Simulation summary

PbSn4HgSe6 in P2/m
functional: r2SCAN
volume: 27.0 Å³/atom

TaCu2 in I4/mmm
functional: MS2
energy of formation: 0.10 eV/atom

Ga3AlPAs3 in P3m1, +2% biaxial strain in the (10-10) plane, other dimensions held
functional: PBEsol
mean electron mass: 0.05 m_e

La2AsSe in Fmmm
functional: r2SCAN+SOC
remark: doubtful: it includes the strain energy of another functional's geometry
energy relative to the Pmmn order: -1.930 meV/atom

AuZn2Ge in P4/mmm
functional: SCAN
density of states within about 0.2 eV of the Fermi level: 0.311 states/eV per atom
mean Fermi velocity: 10.60 10⁵ m/s

Pd3S in Cmcm, -1% biaxial strain in the (010) plane
functional: WC
density of states within about 0.2 eV of the Fermi level: 0.371 states/eV per atom

K4Au2PBi in Amm2, [100] axis strained uniaxially by +1%
functional: LAK
remark: doubtful
hole mass (harmonic mean over directions): 1.252 m_e

CaInVF6 in P312
functional: PBEsol
volume: 17.3 Å³/atom

BaAg2SnSe3Te in P1, -1% biaxial strain parallel to (001)
functional: LDA
energy relative to the unstrained cell: 0.999 meV/atom
mean in-plane stress, positive in tension: -0.528 GPa

Mg3YTe4 in Cmmm
functional: LDA
calculated band gap: 0.00 eV

cadmium aluminate in P21/m
functional: LDA
remark: doubtful
hole mass (harmonic mean over directions): 0.938 m_e

MgCdZn2Se2S2 in Cm
functional: PBEsol
energy of formation: -0.83 eV/atom